DFT results

Q: What does PET-MAD (a learned potential) give for the Ru (213̄0) GB with O_i (site 1) + O_i (site 2) + O_Ru (tight site)?
A: The segregation energy per point defect is -1.28 eV, the boundary energy γ is -0.502 J m⁻² and the excess volume per unit area is 0.776 Å.

Task: estimate the r²SCAN (VASP, on a learned potential's structure, coarse mesh) result for the C-doped Cu Σ7(123) grain boundary (interstitial site 2).
Answer: segregation energy per point defect -0.679 eV and boundary energy γ 0.545 J m⁻²

Q: What does PET-MAD (a learned potential, grain ang: 16, relaxed ang: 12) give for Cu Σ9(221) GB + O_i (site 1, 3× cell)?
A: The segregation energy per point defect is -0.918 eV and the excess volume per unit area is 0.340 Å.

Task: estimate the r²SCAN (VASP, on a learned potential's structure, coarse mesh) result for the Ru (101̄3) GB with S at both interstitial site 1 and the large-volume substitutional site.
Answer: segregation energy per point defect -1.50 eV and boundary energy γ -1.27 J m⁻²

Task: estimate the PET-MAD (a learned potential) result for the Σ5(310) Mo GB co-doped with S (interstitial position 1) and O (compact substitutional position).
Answer: segregation energy per point defect -2.18 eV, boundary energy γ -2.79 J m⁻² and excess volume per unit area 1.62 Å

Task: estimate the PET-MAD (a learned potential) result for the Ru (101̄1) GB with C at both interstitial site 1 and the small-volume substitutional site.
Answer: segregation energy per point defect -0.224 eV and excess volume per unit area 0.962 Å

Q: What does r²SCAN (VASP, on a learned potential's structure, coarse mesh) give for a Σ11(113) grain boundary in Rh with P for its roomy atom?
A: The segregation energy per point defect is -0.882 eV and the boundary energy γ is -0.687 J m⁻².

Task: estimate the r²SCAN (our DFT code, relaxing) result for a Cu Σ3(112) grain boundary with a vacancy at the loose site.
Answer: segregation energy per point defect -0.98 eV, boundary energy γ 0.864 J m⁻², excess volume per unit area 0.198 Å and RA 0.1291 fΩ m²

Task: estimate the r²SCAN result for a Σ11(113) grain boundary in Cu with its roomy atom taken out and S for its tight atom, in a 2-fold cell.
Answer: segregation energy per point defect -0.399 eV, boundary energy γ 0.642 J m⁻², excess volume per unit area 1.19 Å and RA 0.8787 fΩ m²

Q: What does PET-MAD (a learned potential) give for the Ru (101̄3) GB co-doped with S (interstitial position 1) and C (large-volume substitutional position)?
A: The segregation energy per point defect is -0.551 eV, the boundary energy γ is -0.169 J m⁻² and the excess volume per unit area is 0.975 Å.

Q: What does PET-MAD (a learned potential) give for the C-doped W Σ11(332) GB (interstitial site 1)?
A: The segregation energy per point defect is -2.68 eV, the boundary energy γ is 0.528 J m⁻² and the excess volume per unit area is 0.402 Å.

Task: estimate the r²SCAN (VASP, on a learned potential's structure, coarse mesh) result for the Ru (202̄3) GB with a vacancy at the compressed site.
Answer: segregation energy per point defect -2.58 eV and boundary energy γ 2.01 J m⁻²